hydroxylated wurtzite ZnO(0001) with a bridging OH density of 5.6 × 10¹⁴ cm⁻², surface O atom (bonded to H and Zn, and to In of the adsorbate; donating an H bond to O; 0.5 Å above the adsorbate-free surface's top heavy atom) beside the adsorbed product of the step O-H* + InEt3 → O-InEt2* + C2H6, adsorbate coverage of 0.92 per nm² / r2SCAN+rVV10 (remark: the slab has an unscreened polarization field; the product may have lower forms) / bond length d(O-H): 0.97 Å / bond length d(O-Zn): 1.97 Å / surface–adsorbate O–In bond length: 2.18 Å / H···O distance of the donated hydrogen bond: 2.05 Å
aminated monoclinic HfO2(001), with 3.8 bridging NH2 and 3.8 bridging OH per nm², O atom (bonded to H and O; accepting an H bond from N, donating an H bond to O) of intact adsorbed H2O2, coverage 0.95 per nm² / r2SCAN+rVV10 (remark: the surface is metastable, as it has a lower form) / bond length d(O-H): 1.00 Å / r(O-O): 1.47 Å / H···A hydrogen-bond length (accepted from N): 2.27 Å / H···O distance of the donated hydrogen bond: 1.67 Å / vertical distance above the highest heavy atom of the adsorbate-free surface: 1.2 Å